First-principles data

r2SCAN+rVV10 gives N4Te3 in Fm-3m a bulk modulus of 9 GPa.
r2SCAN+rVV10 gives AsAuBa2 in R-3m (NSP calculation) a bulk modulus of 29 GPa.
r²SCAN predicts that Heusler Au2InLa has a bulk modulus of 83 GPa.
GGA-PBE predicts that BeO3Sn in R-3c has a bulk modulus of 181 GPa.
r²SCAN gives CaO6PbTe in P4_2nm a bulk modulus of 139 GPa.
r²SCAN gives GdHTe in P6_3/mmc a bulk modulus of 70 GPa.
r2SCAN+U gives Al3O6V in P-1 a bulk modulus of 247 GPa.
r²SCAN gives Ti2Os4GaAs in P4/mmm a bulk modulus of 267 GPa.
r²SCAN gives Pb3Ta2Sb2O13 in Cm a bulk modulus of 136 GPa.
r²SCAN gives Hg2Li2S3 in Fmm2 a bulk modulus of 10 GPa.
When PbTiO3 (P4mm) is measured, the bulk modulus is 85.7 GPa (tetragonal perovskite, X-ray diffraction). r²SCAN gives tetragonal PTO in P4mm a bulk modulus of 73 GPa.
r²SCAN predicts that B20Li3W2Y5 in Cmmm has a bulk modulus of 172 GPa.
r²SCAN predicts that LaCuIn in P-62m has a bulk modulus of 66 GPa.
r²SCAN predicts that LaMnN2 in Pmmn has a bulk modulus of 164 GPa.
r²SCAN predicts that GdSSeY in R3m has a bulk modulus of 87 GPa.
r²SCAN gives LuAg2 in I4/mmm a bulk modulus of 92 GPa.